First-principles data

Task: estimate the a learned potential, in random cells that it relaxed and DFT didn't result for rhombohedral Ba3LaLu2ScO9 in R3, rhombohedral (pair: Lu Sc).
Answer: ordering energy by a learned potential, in cells that it relaxed and DFT didn't 0.0 meV per atom

Task: estimate the a learned potential, in random cells that it relaxed and DFT didn't result for Ba2AuAs in Fm-3m (pair: As Au).
Answer: ordering energy by a learned potential, in cells that it relaxed and DFT didn't 78 meV per atom

Q: What does a learned potential, in random cells that it relaxed and DFT didn't give for trigonal Sr2YN2 in P-3m1, trigonal (pair: Sr Y)?
A: The ordering energy by a learned potential, in cells that it relaxed and DFT didn't is 84 meV per atom.

Task: estimate the a learned potential, in random cells that it relaxed and DFT didn't result for hexagonal Hf3Ti2SnB8 in P-6m2, hexagonal (pair: Hf Ti).
Answer: ordering energy by a learned potential, in cells that it relaxed and DFT didn't 4 meV per atom

Q: What does a learned potential, in random cells that it relaxed and DFT didn't give for orthorhombic Sn4O7F in Imm2, orthorhombic (pair: F O)?
A: The ordering energy by a learned potential, in cells that it relaxed and DFT didn't is -15 meV per atom.

Task: estimate the a learned potential, in random cells that it relaxed and DFT didn't result for Ti4RuOs3 in Im-3m (pair: Os Ru).
Answer: ordering energy by a learned potential, in cells that it relaxed and DFT didn't 0.0 meV per atom

Task: estimate the a learned potential, in random cells that it relaxed and DFT didn't result for monoclinic ordered TlAgTe0.5S0.5 in P2_1/m, monoclinic (pair: S Te).
Answer: ordering energy by a learned potential, in cells that it relaxed and DFT didn't 2 meV per atom

Q: What does a learned potential, in random cells that it relaxed and DFT didn't give for Ni2InGa in Pmm2 (pair: Ga In)?
A: The ordering energy by a learned potential, in cells that it relaxed and DFT didn't is -16 meV per atom.

Task: estimate the a learned potential, in random cells that it relaxed and DFT didn't result for tetragonal Fe3Co2 in I4/mmm, tetragonal.
Answer: ordering energy by a learned potential, in cells that it relaxed and DFT didn't 38 meV per atom

Task: estimate the a learned potential, in random cells that it relaxed and DFT didn't result for orthorhombic SmPd5Ag4 in Cmmm, orthorhombic (pair: Ag Pd).
Answer: ordering energy by a learned potential, in cells that it relaxed and DFT didn't 96 meV per atom